We ran DFT-LDA on hcp magnesium metal and found that its DOS within ~0.2 eV of EF is 0.381 states/eV per atom and its mean magnitude of the group velocity on the Fermi surface is 10.15 10⁵ m/s.
When cubic ReScSr₂O₆ in No. 225 (+2.25% biaxial strain in the (001) plane) is calculated with optB86b-vdW, the DOS within ~0.2 eV of EF is 0.441 states/eV per atom.
When PdPt3Ge2Si2 in Pm is calculated with GGA-PBEsol, the DOS within ~0.2 eV of EF is 0.265 states/eV per atom.
We ran r2SCAN+rVV10 on rhombohedral CuCdGeSiO₆ in No. 146 and found that its DOS within ~0.2 eV of EF is 0.315 states/eV per atom, its electron spin polarization in an energy window around EF is -100 % and its maximum local spin moment is 0.640 Bohr magnetons.
We ran DFT-LDA on orthorhombic Al₃GaSb₄ in No. 25 and found that its DOS within ~0.2 eV of EF is 0.619 states/eV per atom.
When rhombohedral In₂Ag₃Ni₃ in No. 160 (at 3 GPa) is calculated with r²SCAN, the DOS within ~0.2 eV of EF is 0.577 states/eV per atom.
We ran TPSS on tetragonal TaZr in No. 123 and found that its DOS within ~0.2 eV of EF is 1.515 states/eV per atom and its mean magnitude of the group velocity on the Fermi surface is 4.239 10⁵ m/s.
We ran r2SCAN+rVV10 on orthorhombic SnC₃ in No. 25 and found that its DOS within ~0.2 eV of EF is 0.117 states/eV per atom.